DFT results

triclinic HfZrO<sub>4</sub>(001) [baddeleyite (001)] on top of orthorhombic AlGaN<sub>2</sub>(100) [wurtzite (11-20)] / r2SCAN+rVV10 / W<sub>sep</sub>: 3.62 J m⁻² / minimum atom–atom distance between film and substrate: 1.78 Å / interface dipole Δ: 0.48 eV